- hexagonal barium gold antimonide (BaAuSb) in P63/mmc, no. 194: HSE06 with spin-orbit coupling momentum-space separation Δk of the Weyl nodes nearest the Fermi energy from HSE06 0.00 Å⁻¹, log₁₀ of the HSE06 free-electron density n (cm⁻³) at room temperature 19.0